First-principles data

Q: What does r²SCAN + T-matrix and Boltzmann transport give for Ba(Ga) in beta-Ga2O3 (tetrahedrally coordinated Ga site, charge state -1, free-carrier scattering neglected, defect concentration 1 × 10²⁰ cm⁻³, directionally averaged) (remark: this method missed its lab check on dopants that give free carriers; the defect's scattering is probably a little low)?
A: The κ_lat(200 K) is 15.1 W/m-K, the κ_lat(400 K) is 8.77 W/m-K and the κ_lat(600 K) is 6.36 W/m-K.

Q: What does PBEsol (partly with r²SCAN force constants) + T-matrix and Boltzmann transport give for Si(N) in wurtzite GaN (uncharged, 1 unpaired spin per defect, 1×10^20 defects per cm³, mean over directions) (remark: the same calculation in r2SCAN missed its lab check; leaves out scattering by the defect's spin or reorientation; the change in the bonds probably reaches beyond the atoms calculated; from a small supercell, whose images affect the defect strongly)?
A: The κ_lat(200 K) is 100 W/m-K, the κ_lat(400 K) is 63.1 W/m-K and the κ_lat(600 K) is 47.9 W/m-K.